At the r2SCAN ΔSCF on r2SCAN+rVV10 geometries level, a surface Hf atom (bonded to 4 O, and to 2 O of the adsorbate; 0.7 Å below the adsorbate-free surface's top heavy atom) beside reacted hexafluoroacetylacetone (enol) (split into C5HF6O2 (on Hf and O) and H (on O)) on pristine (001) facet of m-HfO2 (adsorbate coverage of 0.95 per nm²) (remark: its lab check passed, but had no case like this; the surface is metastable, as it has a lower form; other products may be lower; less sure for a transition metal in a compound) shows a Hf 4f7/2 binding energy shift relative to the substrate peak of -0.27 eV, an initial-state contribution to the substrate-referenced hafnium 4f7/2 binding-energy shift of -0.43 eV and a Hf 4f7/2 XPS shift due to final-state effects, measured from the substrate's own peak of 0.16 eV.